Calculated properties

[rev-vdW-DF2] hydroxylated α-cristobalite SiO2(101) (single silanols, 4.9 OH/nm²), band of the Si-O stretch of O bonded to Hf and Si (mixed with the rock of CH3 bonded to C; one mode per cell) at the reacting site after the step O-HfCl3* + iPrOH → O-HfCl2(OiPr)* + HCl (earlier: HfCl4 binds at O-H and loses Cl as HCl), 1.6 nm² cell (remark: not checked against measurements; the product may have lower forms): out-of-plane IR intensity per cell = 85 km/mol
[PBEsol] wurtzite AlN alloyed with Mg and Zr at 16.7% and 16.7% of the cation sites, respectively, (0001) film at +1% biaxial strain, one quasi-random Al32Mg8Zr8N48 cell, lowest unconstrained path found for polarization reversal in 48 formula units (remark: not checked against measurements): transition-state energy for polarization switching, relative to the initial polar state = 54.2 meV per formula unit
[RPBE//rev-vdW-DF2] SiCl3–H bond-breaking step SiHCl3* → SiCl3* + H* on Si-terminated TaSi2(10-12) with 7.9 CH3 nm⁻² preadsorbed, 1.53 nm² cell (remark: the surface itself rearranges; the layer has a lower arrangement that the search missed; the barrier may be too low, as DFT didn't follow the whole path; the reactant is unbound in this method, so this means little): ETS − EIS, with the adsorbed reactant as initial state = 1.66 eV
[rev-vdW-DF2//r²SCAN+rVV10] H-terminated 4H-SiC(0001) (one H per surface Si atom), etch step (*C)3Si• + NF3(g) → (*C)3SiF + NF2(g) (the dangling bond taking F from NF3), 0.98 nm² cell (remark: not checked against measurements; on the hexagonally stacked one of this polytype's two terraces): pre-reaction adsorption energy (negative = favorable) = -0.14 eV, net energy change from isolated reactants to isolated products = -3.77 eV, reaction energy before product desorption (relative to isolated reactants) = -3.88 eV, E_des of the gaseous product = 0.11 eV
[RPBE//rev-vdW-DF2] the reaction Ru(Me-amd)2(CO)* → Ru(Me-amd)(CO)* + Me-amd* on Al/Ru-terminated RuAl(110), Me-amd: N,N'-dimethylacetamidinate: ETS − EIS, with the adsorbed reactant as initial state = 0.31 eV
[LAK on r²SCAN geometries] ZnTe (F-43m) with P on 1.56% of the Te sites (2.8×10²⁰ cm⁻³), periodic array of neutral dopants, at the undoped r2SCAN+rVV10 lattice, no spin-orbit coupling (remark: not checked against measurements): Fermi velocity relative to that of the undoped band, corrected for supercell zone folding = 0.98, unfolded spectral weight at the Fermi level = 97 %, P character of the band at the Fermi surface = 2.0 %, host band weight on the substitution site before doping (at the Fermi surface) = 1.3 %
[r²SCAN on r²SCAN+rVV10 geometries] clean Ag(111) surface, adsorbed product of the step AlMe3 → AlMe2* + Me*, coverage 0.87 per nm² (remark: the product may have lower forms): work function with the adsorbate present = 4.38 eV
[RPBE//r²SCAN+rVV10] I-terminated Ge(100)-(2×1), one I per dimer atom, etch step (*Ge)2(*GeI)GeI + Br(g) → (*Ge)2GeIBr + *GeI• (Br• breaking the Ge-Ge dimer bond), 1.28 nm² cell (remark: not checked against measurements; its electronic state is in doubt; the radical is already chemically bound; without the halogen atom's spin-orbit coupling): pre-reaction adsorption energy, negative for a bound state = -0.10 eV
[r2SCAN] TiB2 (P6/mmm), F trapped at a vacancy of Ti, F next to 1 B: QTAIM atomic charge q(F) = -0.84 e, F Bader volume = 8.5 Å^3
[PBEsol on HSE06 geometries] alpha-Al2O3 (R-3c), interstitial Pt, charge +1, spin 1/2, about C1 symmetry, nucleus: Pt with 5 O at 2.02 to 2.31 Å and 1 Al at 2.19 Å, part of the defect and with the most spin (remark: transition-metal guests' couplings missed their lab check; the orbital term is left out, and may be large): b(¹⁹⁵Pt) (A∥ = a_iso + 2b) = -296 MHz
[rev-vdW-DF2] the reaction Ta(CH3O)5(NH2)* → Ta(CH3O)5* + NH2* on N-terminated ε-TaN(10-11) (remark: this method missed its lab check): ETS − EIS, with the adsorbed reactant as initial state = 0.32 eV
[PBE0-D3(BJ) on a saddle from the learned potential OrbMol-v2] protolytic elimination of HCl from RuCl4 + HBr to form RuBrCl3 in the gas phase (remark: not checked against measurements; DFT didn't confirm this saddle; a ground state's spin is unsure): relative electronic energy ΔE of the singlet TS (separated reactants as zero) = 30.3 kJ mol⁻¹
[PBEsol] anatase TiO2 with 1 Dy for Ti and 1 Ta for Ti in 16 formula units, lowest arrangement found, stress-free, space group P1, the ideal anatase cell's axes a ≤ b (remark: not checked against measurements; includes local shifts around the defects): polar displacement parallel to a averaged over titanium sites = 0.013 angstrom, polar displacement parallel to b averaged over titanium sites = 0.008 angstrom, mean polar off-centring of titanium along the c axis = 0.003 angstrom
[r²SCAN+rVV10//rev-vdW-DF2] reaction Ni(CH2CHCH2)(Cp)* → Ni(Cp)* + CH2CHCH2* on Al-terminated Ni2Al3(10-11) (remark: this method puts whole depositions too far uphill): reaction energy with each species adsorbed separately = -3.61 eV
[r²SCAN+rVV10] a-Si2N2O with coverages of 1.7 nm⁻² for NH2, 3.4 nm⁻² for OH and 3.4 nm⁻² for NH, etch step (*N)(*O)2Si(OH) + H2O(g) → (*O)2Si(OH)2 + *NH (H2O breaking the Si-N back bond), at the Si that starts bonded to O at 1.62, O at 1.63, O at 1.63 and N at 1.71 Å, whose 1.71 Å bond breaks, 1.18 nm² cell (remark: one patch of a glass that a learned potential made; one site of one small amorphous model; the surface is metastable, as it has a lower form): Hirshfeld partial charge on the reacting silicon in the transition state = 0.54 e, Hirshfeld partial charge on the reacting oxygen in the transition state = -0.26 e, Hirshfeld partial charge on the reacting hydrogen in the transition state = 0.08 e
[r2SCAN] amorphous multicomponent oxide with In, Ga and Zn cations in a mole ratio of 5:1:6, In atom (neighbours O at 2.04, 2.14, 2.15 and 2.23 Å; H at 1.81 Å; nearest metal Zn at 3.10 Å; 1.81 Å from the defect) at an O vacancy holding one H (charge -1; as H on metal; the missing O was bonded to 3 In and 1 Ga; nearest metals In at 2.2 Å, In at 2.6 Å, Ga at 2.7 Å, In at 2.8 Å and In at 3.3 Å) (remark: such values missed their lab check, which had only other elements; a learned potential made the glass; it may ionize in a larger cell; metals trap two of the electrons, and in HSE06 such forms are almost never as stable as charge +1): ¹¹⁵In NQCC (C_Q) = 308 MHz, asymmetry ηQ of the quadrupole coupling tensor = 0.72